Computed values

When the LaRhGa(112̄0) surface (P6₃/mmc, No. 194) (6.5 Å thin film) is calculated with SOGGA (remark: doubtful: the cell's symmetry or starting geometry may have kept it from a lower structure), the DOS near EF (about ±0.2 eV) is 0.924 states/eV per atom.

We ran r2SCAN on RbSb (P21/c) and found that its calculated energy gap is 0.89 eV. As measured, RbSb (P212121) has a band gap of 0.88 eV.

When the Rb₂YScS₄(112̄0) surface (P3̄m1, No. 164) (9.8 Å thin film) is calculated with HSE06, the surface energy is 0.55 J/m².

We ran r2SCAN on the (010) surface of Cd2HgS3 (Cmc21) (10.8 Å film) and found that its E_vac − E_VBM is 6.05 eV.

We ran vdW-DF2 on a sheet of CaFAt (P4/nmm) (2 layers) and found that its electron affinity (EA) is 2.94 eV.

When Au₅AgZn₄ (P4/mmm, No. 123) is calculated with PET-MAD-S 1.6 (machine-learned potential), the cell volume per atom is 16.1 Å³/atom.

When a (001) film of Na2TiO3 (about 8 Å thick, with Li for the outermost Na) is calculated with optB86b-vdW, the calculated smallest direct gap is 3.582 eV.

We ran r2SCAN on neutral Mg on the Zn site (MgZn) (site 1 of 2) in MgZn₃Si₂O₈ (C2, No. 5) (28-atom host supercell, chemical potentials taken from the elemental phases) and found that its defect formation enthalpy ΔHf is -2.77 eV.